Simulation summary

We ran r²SCAN on Cu4SrSb2 (space group R-3m) and found that its electronic density of states N(EF) with SO coupling is 0.27 per eV per atom. When SnRh5Sc2 (space group Pbam) is calculated with r²SCAN, the electronic density of states N(EF) with SO coupling is 0.70 per eV per atom. When Sn4Fe (space group P4/mmm) is calculated with r²SCAN, the electronic density of states N(EF) with SO coupling is 0.35 per eV per atom. We ran r²SCAN on Au5CuMn (space group P4/mmm) and found that its electronic density of states N(EF) with SO coupling is 0.23 per eV per atom. We ran r²SCAN on Pd2SbTe3 (space group P-3m1) and found that its electronic density of states N(EF) with SO coupling is 0.46 per eV per atom. When GaRb2Te3O12 (space group R-3m) is calculated with r²SCAN, the electronic density of states N(EF) with SO coupling is 0.33 per eV per atom. When Bi2SnSr (space group P4/mmm) is calculated with r²SCAN+rVV10, the electronic density of states N(EF) with SO coupling is 0.54 per eV per atom. When TlRbSe4 (space group Cm) is calculated with r²SCAN+rVV10, the electronic density of states N(EF) with SO coupling is 0.08 per eV per atom. We ran r²SCAN on SnPd4Mg2Sb (space group R-3m) and found that its electronic density of states N(EF) with SO coupling is 0.34 per eV per atom. When Pt15Mg4Y (space group P4/mmm) is calculated with r²SCAN, the electronic density of states N(EF) with SO coupling is 0.95 per eV per atom and the cohesive energy Ec including the spin-orbit interaction is 5.08 eV atom⁻¹. We ran r²SCAN on SnNbTi2 (space group Ama2) and found that its electronic density of states N(EF) with SO coupling is 1.09 per eV per atom. When Pd3AuB (space group Pm-3m) is calculated with r²SCAN, the electronic density of states N(EF) with SO coupling is 0.11 per eV per atom. When Gd3Mg3TlIn2 (space group P-62m) is calculated with r²SCAN, the electronic density of states N(EF) with SO coupling is 0.13 per eV per atom. When Ir5WV2 (space group Pbam) is calculated with r²SCAN, the electronic density of states N(EF) with SO coupling is 0.60 per eV per atom and the cohesive energy Ec including the spin-orbit interaction is 6.54 eV atom⁻¹. We ran r²SCAN on Au6Nb2Hf (space group R-3m) and found that its electronic density of states N(EF) with SO coupling is 0.32 per eV per atom. We ran r²SCAN on Ir2RhTi3 (space group P4/mmm) and found that its electronic density of states N(EF) with SO coupling is 0.89 per eV per atom and its cohesive energy Ec including the spin-orbit interaction is 6.22 eV atom⁻¹. When Sn2Ti5P2 (space group Cmce) is calculated with r²SCAN, the electronic density of states N(EF) with SO coupling is 0.37 per eV per atom. When KNa9Tl3 (space group C2/m) is calculated with r²SCAN, the electronic density of states N(EF) with SO coupling is 0.41 per eV per atom. We ran r²SCAN on AuCo4La8 (space group C2/m) and found that its electronic density of states N(EF) with SO coupling is 0.74 per eV per atom. We ran r²SCAN on SnZn5Ag7 (space group Imm2) and found that its electronic density of states N(EF) with SO coupling is 0.27 per eV per atom. We ran r²SCAN on Au6Ca2GeSi (space group Pmmn) and found that its electronic density of states N(EF) with SO coupling is 0.30 per eV per atom. When PtMnCdO6 (space group P-31c) is calculated with r²SCAN, the electronic density of states N(EF) with SO coupling is 0.41 per eV per atom. When Hf2RhIr (space group Cmcm) is calculated with r²SCAN, the electronic density of states N(EF) with SO coupling is 0.33 per eV per atom and the cohesive energy Ec including the spin-orbit interaction is 6.91 eV atom⁻¹. When Pu2Cs2Cl7 (space group Cmmm) is calculated with r²SCAN+rVV10, the electronic density of states N(EF) with SO coupling is 0.83 per eV per atom.